{"compound": "Ba4SeTe3", "space_group": "#47", "system": "Bi replacing Te (site 2 of 2), 1 out of 12", "method": "PBEsol", "net spin moment of the cell [μB]": 1, "largest spin moment on one atom [μB]": 0.453}
{"compound": "TaTlF6", "space_group": "#148", "system": "Pb replacing Tl, 1 out of 4", "method": "r²SCAN", "net spin moment of the cell [μB]": 1, "largest spin moment on one atom [μB]": 0.240}
{"compound": "CdZn5Se6", "space_group": "C222", "system": "Fe substituting for Zn (site 1 of 3), 1 in 10", "method": "LDA", "net spin moment of the cell [μB]": 4.028, "largest spin moment on one atom [μB]": 3.101}
{"compound": "Cu2AgPS4", "space_group": "#31", "system": "C replacing S (site 1 of 3), 1 out of 16", "method": "r²SCAN", "net spin moment of the cell [μB]": 1.994, "largest spin moment on one atom [μB]": 0.417}
{"compound": "zinc-blende GaN", "space_group": "F-43m", "system": "Cr substituting for Ga, 12.5% Cr", "method": "r²SCAN+rVV10", "net spin moment of the cell [μB]": 3, "largest spin moment on one atom [μB]": 2.491}
{"compound": "B1 PbS", "system": "Re replacing Pb, 1 out of 16", "method": "r²SCAN", "remark": "doubtful", "net spin moment of the cell [μB]": 4.936}
{"compound": "chalcopyrite CuGaTe2", "space_group": "I-42d", "system": "Cr substituting for Cu, 1 in 10", "method": "r²SCAN", "net spin moment of the cell [μB]": 5, "largest spin moment on one atom [μB]": 4.094}
{"compound": "La2Sr2O5", "space_group": "#64", "system": "Ba replacing La, 1 out of 8", "method": "TM", "remark": "doubtful: the moment doesn't fit the electron count, so bands are partly filled on this k-mesh", "net spin moment of the cell [μB]": 0.800, "largest spin moment on one atom [μB]": 0.093}